α-Al2O3 (surface orientation (1-102), no adsorbates), ordered monolayer of the carboxylic acid C5H10O2 (R-COOH → RCOO* + H*, R = butyl, H* on a surface anion), 2.74 molecules per nm², 2 per cell
functional: optB88-vdW on rev-vdW-DF2 geometries
remark: this kind of calculation missed its lab check; such changes were mostly too negative
change in work function on coating (the step in the vacuum level, with no band bending): -1.05 eV

unmodified NiAl (110) surface, ordered monolayer of the carboxylic acid C12H22O2 (R-COOH → RCOO* + ½ H2, R = undec-10-enyl), 4.33 molecules per nm², 1 per cell
functional: optB88-vdW on rev-vdW-DF2 geometries
remark: this kind of calculation missed its lab check; such changes were mostly too negative; noisy by about 0.05 eV
change in work function on coating: -1.46 eV

β-Si3N4(0001) with 6.0 OH and 6.0 NH per nm², ordered monolayer of the silanetriol C12H25F3O3Si (O-H* + R-Si(OH)3 → O-Si(OH)2R* + H2O, R = 12,12,12-trifluorododecyl), 4 molecules per nm², 2 per cell
functional: optB88-vdW on rev-vdW-DF2 geometries
remark: this kind of calculation missed its lab check; such changes were mostly too negative; the silanes aren't cross-linked
change in work function on coating (the step in the vacuum level, with no band bending): 0.66 eV

clean Ta(110), ordered monolayer of the phosphonic acid C6H6F9O3P (R-PO(OH)2 → RPO3H* + ½ H2, R = 1H,1H,2H,2H-perfluorohexyl), 3.26 molecules per nm², 1 per cell
functional: rev-vdW-DF2
remark: this kind of calculation missed its lab check; such changes were mostly too negative
change in work function on coating: -2.22 eV

clean W(110), ordered monolayer of the carboxylic acid C7H5F9O2 (R-COOH → RCOO* + ½ H2, R = 1H,1H,2H,2H-perfluorohexyl), 2.83 molecules per nm², 1 per cell
functional: BEEF-vdW on rev-vdW-DF2 geometries
remark: this kind of calculation missed its lab check; such changes were mostly too negative; a carboxylate has bent over, and binds through its carbon too
change in work function on coating: 0.11 eV

unmodified AlN (10-10) surface, ordered monolayer of the thiol C6HF5S (R-SH → RS* + H*, R = pentafluorophenyl, H* on a surface anion), 2.59 molecules per nm², 2 per cell
functional: BEEF-vdW on rev-vdW-DF2 geometries
remark: this kind of calculation missed its lab check; such changes were mostly too negative
change in work function on coating (the step in the vacuum level, with no band bending): 0.55 eV

pristine (0001) surface of hexagonal La2O3, ordered monolayer of the sulfonic acid C12H26O3S (R-SO3H → RSO3* + H*, R = dodecyl, H* on a surface anion), 3.74 molecules per nm², 2 per cell
functional: BEEF-vdW on rev-vdW-DF2 geometries
remark: this kind of calculation missed its lab check; such changes were mostly too negative; includes a rearrangement of the surface
change in work function on coating (the step in the vacuum level, with no band bending): -1.00 eV

pristine (010) surface of β-Ga2O3, ordered monolayer of the carboxylic acid C13H26O2 (R-COOH → RCOO* + H*, R = dodecyl, H* on a surface anion), 4.37 molecules per nm², 3 per cell
functional: BEEF-vdW on rev-vdW-DF2 geometries
remark: this kind of calculation missed its lab check; such changes were mostly too negative
change in work function on coating (the step in the vacuum level, with no band bending): -1.64 eV

clean Cu(110), ordered monolayer of the phosphonic acid C8H19O3P (R-PO(OH)2 → RPO3H* + ½ H2, R = octyl), 4.46 molecules per nm², 2 per cell
functional: BEEF-vdW on rev-vdW-DF2 geometries
remark: this kind of calculation missed its lab check; such changes were mostly too negative; a thicker slab binds a little more weakly
change in work function on coating: -0.30 eV

bare tetragonal SrTiO3(001), TiO2-ended, ordered monolayer of the amine C10H6F17N (R-NH2 → RNH2*, R = 1H,1H,2H,2H-perfluorodecyl), 2.2 molecules per nm², 2 per cell
functional: rev-vdW-DF2
remark: this kind of calculation missed its lab check; such changes were mostly too negative
change in work function on coating (the step in the vacuum level, with no band bending): -0.97 eV

clean Mo(110), ordered monolayer of the amine C6H7N (R-NH2 → RNH2*, R = phenyl), 4.09 molecules per nm², 2 per cell
functional: r²SCAN+rVV10 on rev-vdW-DF2 geometries
remark: this kind of calculation missed its lab check; such changes were mostly too negative
change in work function on coating: -2.24 eV

clean Au(111), ordered monolayer of the alkyne C12H5F17 (R-C≡CH → RCC* + ½ H2, R = 1H,1H,2H,2H-perfluorodecyl), 2.75 molecules per nm², 1 per cell
functional: rev-vdW-DF2
remark: this kind of calculation missed its lab check; such changes were mostly too negative; without the herringbone reconstruction
change in work function on coating: -0.34 eV